Relaxed structures from a DFT study of the Te vacancy at the Te core of the 30° Shockley partial in CdTe (F-43m)

They can include metastable forms and reference structures, such as a clean host or a free molecule. Learned potentials proposed many of the starting structures, and made any amorphous part.

The defect in the dipole's cell (Cd288Te287, charge +2), relaxed in r2SCAN:
575
Lattice="24.8616 -22.7179 1.0841 23.4425 22.7179 -1.3517 0 0 18.5481" pbc="T T T"
Te 14.403 10.817 -0.661
Cd 33.181 11.851 -0.681
Te 30.523 10.875 -0.566
Cd 17.088 11.761 -0.552
Te 17.115 14.62 -0.553
Te 19.818 7.06 -0.484
Te 27.894 7.079 -0.461
Cd 30.55 8.047 -0.54
Te 22.476 10.843 -0.491
Cd 25.152 11.793 -0.497
Te 25.162 14.634 -0.472
Cd 19.806 15.554 -0.479
Cd 27.834 15.594 -0.526
Cd 27.97 4.248 -0.363
Cd 22.498 8.001 -0.45
Te 19.866 18.405 -0.398
Te 27.877 18.434 -0.426
Cd 22.556 19.369 -0.382
Te 30.871 -0.517 -0.138
Cd 25.532 0.462 -0.148
Cd 33.482 0.508 -0.138
Cd 31.1 -3.356 0.101
Te 33.916 -8.056 0.244
Te 36.617 -4.213 0.199
Cd 36.595 -7.096 0.323
Cd 15.138 -3.276 0.273
Cd 12.444 -7.178 0.511
Te 12.469 -4.355 0.512
Cd 39.326 -3.381 0.601
Te 9.741 -8.042 0.718
Cd 7.102 -3.323 0.81
Te 47.57 -0.504 0.839
Te 39.595 -0.503 0.899
Cd 44.926 0.474 0.903
Te 7.31 -0.484 1.027
Cd 4.637 0.474 1.088
Te 4.902 3.306 1.347
Cd 39.958 4.374 1.313
Cd 7.619 4.223 1.394
Te 39.934 7.178 1.393
Te 7.674 7.065 1.482
Cd 37.233 0.755 1.56
Te 37.257 3.51 1.63
Cd 10.39 7.938 1.609
Cd 34.541 8.11 1.614
Te 34.537 10.924 1.623
Cd 13.065 11.786 1.646
Te 13.123 3.157 1.673
Te 15.764 7.035 1.747
Cd 15.812 4.191 1.811
Te 31.904 7.104 1.776
Cd 18.453 7.978 1.828
Te 18.439 10.829 1.775
Te 26.498 10.851 1.819
Cd 21.122 11.771 1.826
Cd 29.168 11.796 1.758
Te 21.141 14.618 1.84
Te 29.15 14.631 1.79
Cd 23.822 15.571 1.849
Te 21.278 3.298 1.938
Cd 31.941 4.283 1.863
Te 23.864 7.071 1.873
Cd 26.534 8.015 1.855
Te 23.869 18.414 1.933
Cd 26.54 19.393 1.895
Cd 14.096 0.517 1.968
Te 29.315 3.283 1.964
Cd 23.949 4.236 1.968
Te 18.88 -0.491 2.198
Te 26.872 -0.499 2.185
Te 34.869 -0.506 2.191
Cd 21.529 0.476 2.163
Cd 29.522 0.458 2.168
Cd 24.404 -18.443 2.438
Te 24.383 -4.261 2.36
Te 32.494 -4.276 2.434
Cd 19.069 -3.31 2.405
Cd 27.057 -3.333 2.361
Te 21.719 -19.418 2.505
Te 24.475 -15.609 2.519
Cd 27.16 -14.66 2.502
Te 27.18 -11.821 2.517
Cd 21.828 -10.861 2.55
Cd 29.868 -10.898 2.548
Te 21.786 -8.03 2.515
Te 29.853 -8.05 2.489
Cd 24.463 -7.096 2.467
Cd 32.539 -7.136 2.549
Te 16.427 -4.321 2.546
Cd 35.182 -3.375 2.48
Cd 19.179 -14.618 2.607
Te 35.255 -11.912 2.644
Te 19.148 -11.797 2.644
Cd 16.439 -7.149 2.629
Te 37.941 -8.062 2.654
Cd 13.784 -10.907 2.808
Te 13.772 -8.088 2.836
Cd 40.636 -7.157 2.846
Te 40.69 -4.29 2.918
Cd 11.122 -4.069 2.896
Cd 8.367 -7.142 3.047
Cd 43.402 -3.366 3.007
Te 8.366 -4.289 3.151
Te 43.592 -0.517 3.217
Cd 40.98 0.515 3.227
Te 3.228 -0.484 3.364
Cd 0.58 0.487 3.43
Cd 8.075 0.604 3.49
Te 41.189 3.318 3.617
Te 9.018 3.235 3.713
Cd 38.596 8.113 3.726
Te 11.719 6.948 3.949
Te 35.909 7.21 3.925
Cd 33.179 11.842 3.949
Cd 11.816 4.075 4.012
Cd 35.862 4.413 3.962
Te 14.402 10.823 3.978
Cd 14.393 7.958 4.057
Cd 30.547 8.043 4.098
Te 22.475 10.84 4.145
Te 30.52 10.871 4.073
Cd 17.088 11.765 4.087
Cd 25.152 11.785 4.141
Te 17.116 14.624 4.084
Cd 27.821 15.577 4.121
Te 17.217 3.275 4.167
Te 33.292 3.315 4.189
Cd 19.9 4.217 4.243
Te 19.824 7.061 4.155
Te 27.891 7.077 4.175
Cd 22.504 7.998 4.188
Te 25.15 14.624 4.164
Cd 19.807 15.558 4.16
Te 19.867 18.409 4.241
Te 27.848 18.413 4.197
Te 25.309 3.289 4.298
Cd 27.964 4.246 4.274
Cd 22.557 19.376 4.262
Te 14.793 -0.517 4.486
Te 22.86 -0.486 4.496
Te 30.876 -0.515 4.501
Cd 17.468 0.445 4.47
Cd 25.519 0.462 4.491
Cd 33.486 0.51 4.499
Cd 28.412 -18.446 4.739
Te 20.375 -4.26 4.742
Te 28.424 -4.272 4.691
Cd 31.103 -3.355 4.737
Cd 23.04 -3.316 4.678
Te 25.718 -19.405 4.752
Cd 20.431 -18.433 4.831
Te 28.495 -15.608 4.817
Cd 23.156 -14.651 4.843
Cd 25.839 -10.879 4.834
Te 25.812 -8.04 4.789
Cd 20.446 -7.091 4.837
Cd 28.492 -7.116 4.8
Te 36.617 -4.216 4.834
Cd 15.057 -3.341 4.799
Te 20.474 -15.605 4.919
Cd 31.194 -14.693 4.877
Te 23.158 -11.817 4.866
Te 31.221 -11.844 4.868
Cd 33.916 -10.928 4.947
Te 33.916 -8.063 4.874
Cd 17.809 -10.864 4.974
Te 17.774 -8.039 4.961
Cd 36.595 -7.1 4.956
Te 15.127 -11.788 5.135
Cd 12.456 -7.208 5.192
Cd 39.324 -3.385 5.237
Te 9.744 -8.053 5.342
Te 12.457 -4.382 5.276
Cd 7.065 -3.321 5.52
Te 39.593 -0.506 5.539
Te 47.586 -0.498 5.494
Cd 44.937 0.469 5.547
Cd 4.425 0.512 5.734
Te 7.042 -0.501 5.793
Te 4.89 3.321 5.969
Cd 7.633 4.196 6.03
Cd 39.958 4.378 5.951
Te 39.935 7.181 6.031
Te 7.674 7.05 6.105
Cd 37.234 0.758 6.199
Te 37.258 3.513 6.268
Cd 10.379 7.956 6.25
Cd 34.543 8.124 6.252
Te 34.537 10.939 6.263
Cd 13.064 11.797 6.284
Te 13.191 3.249 6.378
Te 15.784 7.066 6.39
Te 31.906 7.11 6.415
Te 18.45 10.849 6.412
Cd 29.168 11.804 6.398
Te 29.162 14.636 6.426
Te 10.846 -0.639 6.484
Cd 15.875 4.221 6.481
Cd 31.941 4.288 6.5
Te 23.867 7.07 6.512
Cd 18.47 8.002 6.466
Cd 26.537 8.015 6.494
Te 26.501 10.851 6.458
Cd 21.135 11.782 6.463
Te 21.148 14.628 6.479
Cd 23.829 15.577 6.49
Cd 26.559 19.388 6.537
Te 21.276 3.298 6.582
Te 29.315 3.286 6.6
Cd 23.949 4.233 6.608
Te 23.88 18.419 6.571
Te 18.815 -0.478 6.809
Te 26.869 -0.498 6.819
Te 34.871 -0.505 6.829
Cd 13.374 0.433 6.816
Cd 21.482 0.469 6.785
Cd 29.521 0.46 6.804
Te 24.388 -4.262 7.003
Cd 19.01 -3.305 7.042
Cd 27.061 -3.332 7.001
Te 21.718 -19.421 7.141
Cd 24.4 -18.443 7.075
Cd 27.161 -14.663 7.138
Te 29.857 -8.047 7.122
Cd 24.467 -7.097 7.107
Te 32.497 -4.274 7.069
Cd 35.185 -3.374 7.116
Te 24.476 -15.609 7.155
Cd 19.181 -14.618 7.248
Te 27.183 -11.822 7.151
Cd 21.833 -10.861 7.19
Cd 29.869 -10.894 7.176
Te 21.79 -8.03 7.155
Cd 32.543 -7.134 7.179
Te 16.345 -4.249 7.172
Te 35.252 -11.896 7.275
Te 19.154 -11.797 7.284
Te 37.941 -8.053 7.291
Cd 16.42 -7.077 7.268
Cd 13.777 -10.864 7.47
Te 13.761 -8.04 7.537
Cd 40.638 -7.152 7.484
Cd 11.001 -3.207 7.517
Te 40.692 -4.286 7.556
Cd 43.404 -3.363 7.646
Cd 8.389 -7.14 7.673
Te 8.394 -4.315 7.78
Te 43.594 -0.515 7.859
Cd 40.982 0.514 7.863
Cd 8.793 0.485 7.986
Te 3.223 -0.489 8.08
Cd 0.578 0.488 8.109
Te 41.191 3.317 8.251
Te 9.016 3.301 8.366
Cd 38.596 8.117 8.362
Cd 11.749 4.17 8.633
Cd 35.862 4.418 8.599
Te 11.73 7.031 8.593
Te 35.91 7.215 8.561
Te 14.412 10.853 8.617
Cd 33.187 11.861 8.593
Cd 14.414 7.994 8.698
Cd 30.55 8.053 8.736
Te 30.527 10.882 8.71
Cd 17.1 11.782 8.727
Te 17.122 14.638 8.723
Te 17.241 3.303 8.832
Te 33.293 3.318 8.825
Te 19.837 7.078 8.794
Te 27.895 7.081 8.814
Cd 22.517 8.013 8.828
Te 22.488 10.854 8.784
Cd 25.164 11.803 8.779
Te 25.175 14.643 8.801
Cd 19.815 15.564 8.799
Cd 27.849 15.607 8.755
Te 27.893 18.445 8.841
Te 25.311 3.291 8.937
Cd 19.923 4.237 8.897
Cd 27.967 4.249 8.911
Te 19.873 18.414 8.879
Cd 22.566 19.373 8.899
Te 14.804 -0.501 9.097
Te 22.842 -0.483 9.112
Te 30.879 -0.516 9.134
Cd 17.463 0.479 9.116
Cd 25.505 0.461 9.119
Cd 33.488 0.513 9.135
Te 28.429 -4.274 9.328
Cd 23.024 -3.312 9.307
Te 25.72 -19.402 9.387
Cd 28.415 -18.443 9.372
Te 25.818 -8.042 9.426
Cd 28.498 -7.117 9.436
Te 20.355 -4.252 9.361
Cd 31.107 -3.356 9.374
Cd 20.434 -18.435 9.469
Te 28.495 -15.605 9.455
Cd 23.162 -14.653 9.482
Cd 31.191 -14.681 9.491
Te 23.165 -11.82 9.502
Te 31.222 -11.832 9.496
Cd 25.846 -10.881 9.472
Te 33.917 -8.046 9.51
Cd 20.44 -7.084 9.47
Te 36.62 -4.21 9.472
Cd 14.983 -3.317 9.49
Te 20.48 -15.607 9.555
Cd 33.913 -10.908 9.577
Cd 17.809 -10.847 9.603
Te 17.767 -8.021 9.581
Cd 36.599 -7.093 9.595
Te 15.132 -11.784 9.771
Cd 12.37 -7.001 9.813
Te 12.301 -4.165 9.842
Cd 39.328 -3.38 9.877
Te 9.732 -8.033 9.989
Cd 7.124 -3.302 10.116
Te 7.344 -0.461 10.241
Te 39.595 -0.502 10.178
Te 47.573 -0.501 10.152
Cd 44.928 0.474 10.194
Cd 4.678 0.5 10.328
Te 4.905 3.329 10.598
Cd 7.61 4.268 10.648
Cd 39.96 4.373 10.586
Te 7.669 7.111 10.734
Te 39.94 7.176 10.661
Cd 37.234 0.759 10.836
Te 37.258 3.514 10.904
Cd 10.369 8.018 10.881
Cd 34.546 8.129 10.889
Te 34.54 10.944 10.901
Cd 13.074 11.809 10.928
Te 13.154 3.256 10.978
Te 15.786 7.075 11.03
Cd 29.177 11.822 11.033
Cd 15.827 4.227 11.116
Cd 31.942 4.292 11.136
Te 31.909 7.114 11.051
Cd 18.473 8.005 11.105
Cd 26.541 8.026 11.131
Te 18.455 10.854 11.05
Te 26.51 10.862 11.096
Cd 21.139 11.789 11.099
Te 21.159 14.635 11.115
Te 29.176 14.655 11.066
Cd 23.842 15.587 11.124
Te 21.289 3.3 11.229
Te 29.317 3.287 11.236
Cd 23.959 4.24 11.249
Te 23.872 7.077 11.152
Te 23.898 18.429 11.208
Cd 26.575 19.41 11.168
Te 18.824 -0.473 11.439
Te 26.871 -0.499 11.441
Cd 13.56 0.444 11.428
Cd 21.487 0.468 11.416
Cd 29.522 0.461 11.435
Te 34.87 -0.504 11.466
Te 24.384 -4.262 11.627
Cd 27.057 -3.332 11.633
Cd 24.408 -18.444 11.714
Cd 24.468 -7.097 11.739
Te 32.498 -4.274 11.708
Cd 18.993 -3.301 11.666
Te 21.723 -19.417 11.779
Te 24.482 -15.61 11.795
Cd 27.167 -14.66 11.779
Te 27.188 -11.821 11.791
Cd 21.836 -10.863 11.823
Cd 29.876 -10.896 11.815
Te 21.793 -8.032 11.781
Te 29.86 -8.048 11.762
Cd 32.545 -7.135 11.823
Te 16.334 -4.256 11.802
Cd 35.185 -3.372 11.754
Cd 19.185 -14.617 11.88
Te 19.156 -11.796 11.909
Te 35.251 -11.846 11.914
Te 37.947 -8.041 11.932
Cd 16.412 -7.081 11.897
Cd 13.765 -10.817 12.077
Te 13.73 -7.992 12.1
Cd 40.644 -7.144 12.124
Te 40.697 -4.28 12.195
Cd 8.397 -7.091 12.319
Cd 43.411 -3.362 12.285
Cd 11.086 -3.26 12.287
Te 8.428 -4.265 12.418
Te 43.594 -0.514 12.504
Cd 40.982 0.516 12.505
Te 3.322 -0.468 12.646
Cd 8.557 0.558 12.612
Te 11.166 -0.465 12.659
Cd 0.659 0.479 12.714
Te 41.195 3.319 12.889
Te 8.96 3.356 12.979
Cd 38.594 8.118 12.982
Cd 11.712 4.215 13.225
Cd 35.861 4.417 13.235
Te 11.712 7.066 13.211
Te 35.909 7.214 13.197
Cd 33.181 11.858 13.228
Cd 14.409 7.982 13.343
Te 14.414 10.846 13.258
Te 30.523 10.881 13.347
Te 17.243 3.301 13.45
Te 19.833 7.082 13.435
Cd 30.55 8.053 13.371
Te 22.485 10.856 13.421
Cd 17.1 11.78 13.365
Cd 25.162 11.802 13.415
Te 17.126 14.636 13.36
Te 25.171 14.642 13.44
Cd 19.819 15.566 13.435
Cd 27.845 15.604 13.391
Te 33.292 3.317 13.461
Cd 19.92 4.244 13.533
Cd 27.97 4.251 13.549
Te 27.895 7.082 13.45
Cd 22.514 8.015 13.465
Te 19.883 18.416 13.516
Te 27.886 18.441 13.477
Cd 22.576 19.381 13.533
Te 25.317 3.292 13.577
Te 22.869 -0.484 13.732
Cd 25.527 0.463 13.748
Te 14.922 -0.48 13.808
Te 30.873 -0.516 13.77
Cd 17.559 0.493 13.798
Cd 33.483 0.512 13.77
Cd 23.025 -3.315 13.936
Te 25.731 -19.406 14.023
Cd 28.423 -18.448 14.006
Te 20.36 -4.261 13.973
Te 28.425 -4.274 13.962
Cd 31.103 -3.355 14.011
Cd 20.439 -18.434 14.107
Te 28.504 -15.608 14.093
Cd 23.164 -14.653 14.12
Cd 31.196 -14.672 14.143
Te 23.165 -11.818 14.139
Te 31.222 -11.825 14.144
Cd 25.847 -10.88 14.11
Te 25.815 -8.041 14.062
Cd 20.44 -7.089 14.093
Cd 28.496 -7.119 14.074
Te 36.618 -4.208 14.11
Cd 15.022 -3.282 14.141
Te 20.481 -15.605 14.191
Cd 17.809 -10.861 14.231
Cd 33.916 -10.911 14.237
Te 17.77 -8.037 14.197
Te 33.917 -8.047 14.156
Cd 36.597 -7.09 14.235
Te 15.126 -11.783 14.368
Cd 12.411 -7.103 14.464
Cd 39.326 -3.38 14.513
Te 9.736 -8.038 14.624
Te 12.396 -4.287 14.559
Cd 7.112 -3.295 14.742
Te 39.588 -0.503 14.813
Te 47.617 -0.494 14.761
Cd 44.964 0.472 14.821
Te 7.256 -0.462 14.924
Cd 4.61 0.503 14.999
Cd 12.509 0.309 15.165
Te 4.889 3.329 15.246
Cd 39.958 4.376 15.22
Cd 7.598 4.263 15.298
Te 39.934 7.18 15.289
Te 7.67 7.105 15.387
Cd 37.227 0.758 15.471
Te 13.06 3.16 15.505
Te 37.257 3.513 15.539
Cd 34.541 8.12 15.526
Te 34.535 10.934 15.536
Cd 10.386 7.97 15.552
Cd 13.068 11.802 15.563
Cd 15.772 4.098 15.739
Te 15.751 6.98 15.66
Te 31.905 7.107 15.686
Cd 18.425 7.963 15.741
Te 18.437 10.82 15.686
Te 26.505 10.86 15.733
Cd 21.12 11.768 15.737
Cd 29.173 11.816 15.67
Te 29.173 14.65 15.702
Cd 31.942 4.285 15.773
Te 23.872 7.079 15.788
Cd 26.542 8.025 15.768
Te 21.148 14.618 15.753
Cd 23.828 15.576 15.76
Te 23.89 18.42 15.846
Cd 26.569 19.392 15.805
Te 21.291 3.302 15.863
Te 29.317 3.284 15.874
Cd 23.958 4.245 15.886
Te 18.934 -0.495 16.076
Te 26.868 -0.498 16.085
Te 34.865 -0.506 16.102
Cd 21.572 0.478 16.057
Cd 29.52 0.458 16.074
Te 24.382 -4.26 16.261
Te 32.494 -4.274 16.346
Cd 19.017 -3.325 16.293
Cd 27.056 -3.332 16.268
Te 21.73 -19.418 16.417
Cd 24.417 -18.449 16.351
Te 24.484 -15.613 16.433
Cd 27.171 -14.668 16.417
Te 27.186 -11.826 16.431
Te 21.785 -8.028 16.416
Te 29.855 -8.049 16.403
Cd 24.461 -7.096 16.374
Te 16.372 -4.289 16.44
Cd 35.182 -3.374 16.393
Cd 19.181 -14.619 16.515
Te 19.152 -11.799 16.543
Cd 21.831 -10.858 16.457
Cd 29.872 -10.898 16.462
Cd 16.44 -7.102 16.525
Cd 32.54 -7.134 16.464
Te 35.254 -11.881 16.564
Te 37.944 -8.048 16.568
Cd 13.782 -10.898 16.712
Te 13.78 -8.081 16.734
Cd 40.641 -7.15 16.759
Te 40.694 -4.284 16.83
Cd 11.038 -3.216 16.839
Cd 43.406 -3.362 16.916
Cd 8.4 -7.113 16.955
Te 8.415 -4.285 17.043
Te 43.594 -0.513 17.119
Cd 40.982 0.519 17.133
Cd 8.692 0.447 17.202
Te 3.295 -0.485 17.314
Cd 0.636 0.478 17.366
Te 11.26 -0.526 17.494
Te 41.19 3.322 17.524
Te 8.936 3.28 17.615
Cd 38.599 8.096 17.627
Cd 11.69 4.047 17.801
Te 35.909 7.206 17.833
Cd 35.86 4.41 17.872
Te 11.726 6.938 17.861
Cd 14.393 7.952 17.953
Te 17.213 3.232 18.084
Te 33.29 3.313 18.099
Te 14.947 -0.58 18.172
Te 25.316 3.29 18.212
Cd 19.875 4.216 18.154
Te 22.875 -0.484 18.405
Cd 17.546 0.381 18.384
Te 20.373 -4.26 18.622
Te 28.421 -4.274 18.6
Cd 23.037 -3.315 18.577
Te 25.73 -19.408 18.669
Cd 28.425 -18.454 18.658
Cd 20.435 -18.433 18.74
Te 28.5 -15.614 18.738
Cd 25.839 -10.879 18.744
Te 25.808 -8.039 18.698
Cd 20.447 -7.089 18.741
Cd 28.49 -7.118 18.712
Te 20.475 -15.604 18.828
Cd 23.158 -14.651 18.751
Cd 31.194 -14.687 18.793
Te 23.157 -11.816 18.775
Te 31.221 -11.837 18.787
Te 17.779 -8.046 18.843
Cd 17.814 -10.87 18.871
Cd 33.915 -10.921 18.872
Te 15.136 -11.808 19.022
